LaRhCuAl5 in Imm2 was studied in r²SCAN, where its hyperbolic window width equals 0.00 eV and its avg. Im ε_inter for λ from 800 to 2500 nm equals 34.
Sr2AgAu3Ga4 in P-4m2 was studied in r²SCAN, where its hyperbolic window width equals 0.00 eV and its avg. Im ε_inter for λ from 800 to 2500 nm equals 39.
Ni6GaAl in P4/mmm was studied in r²SCAN, where its hyperbolic window width equals 0.00 eV and its avg. Im ε_inter for λ from 800 to 2500 nm equals 50.
Within r²SCAN, Ba3Cu2Al7 in R-3m is found to have a hyperbolic window width of 0.00 eV and an avg. Im ε_inter for λ from 800 to 2500 nm of 40.
Within r²SCAN, Ni2As3 in R-3c is found to have a hyperbolic window width of 0.00 eV and an avg. Im ε_inter for λ from 800 to 2500 nm of 50.
Within r²SCAN, MgGa8Al2 in P-1 is found to have a hyperbolic window width of 0.00 eV and an avg. Im ε_inter for λ from 800 to 2500 nm of 130.
BaLa2Mg in P4mm was studied in r²SCAN, where its hyperbolic window width equals 0.00 eV and its avg. Im ε_inter for λ from 800 to 2500 nm equals 45.
Within r²SCAN, ScPd2In2 in R-3m is found to have a hyperbolic window width of 0.00 eV and an avg. Im ε_inter for λ from 800 to 2500 nm of 33.
Within r²SCAN, CaYPdGa in Amm2 is found to have a hyperbolic window width of 0.00 eV and an avg. Im ε_inter for λ from 800 to 2500 nm of 38.
MoGa12Al6 in R-3 was studied in r²SCAN, where its hyperbolic window width equals 0.00 eV and its avg. Im ε_inter for λ from 800 to 2500 nm equals 74.
SrY2In3 in P4/mmm was studied in r²SCAN, where its hyperbolic window width equals 0.00 eV and its avg. Im ε_inter for λ from 800 to 2500 nm equals 34.
TlPdTe in C2/m was studied in r²SCAN+rVV10, where its hyperbolic window width equals 0.04 eV and its avg. Im ε_inter for λ from 800 to 2500 nm equals 15.